DFT results

Formula	Symmetry	System	Functional	Result	measured
GaBP2	P-4m2	(001) plane strained biaxially by -1%	PBEsol	lattice constant a 3.436 Å; lattice constant c 5.164 Å; density 3.881 g/cm³; mean distance to the nearest neighbour 2.092 Å; shortest distance from P to its first shell of neighbours 2.027 Å; longest distance from P to its first shell of neighbours 2.284 Å	-
B3 zinc oxide	-	-	PBEsol	lattice constant a 4.551 Å; density 5.736 g/cm³; mean distance to the nearest neighbour 1.971 Å; shortest distance from Zn to its first shell of neighbours 1.971 Å; longest distance from Zn to its first shell of neighbours 1.971 Å	a = 4.463 Å (zinc blende); ZnO (wurtzite, P63mc): density 5.67 g/cm³ (300 K)
Nowotny–Juza lithium zinc phosphide	-	-1.5% [111] uniaxial strain	PBEsol	lattice constant a 5.666 Å; density 3.772 g/cm³; mean distance to the nearest neighbour 2.433 Å; shortest distance from Zn to its first shell of neighbours 2.429 Å; longest distance from Zn to its first shell of neighbours 2.462 Å; mean transverse strain 0.272 %	unstrained LiZnP (antifluorite type, F-43m): a = 5.78 Å
D022 Pd3Nb	I4/mmm	-	PBEsol	lattice constant a 3.878 Å; lattice constant c 7.963 Å; density 11.43 g/cm³; mean distance to the nearest neighbour 2.742 Å; shortest distance from Pd to its first shell of neighbours 2.742 Å; longest distance from Pd to its first shell of neighbours 2.779 Å	a = 3.895, c = 7.913 Å (D022)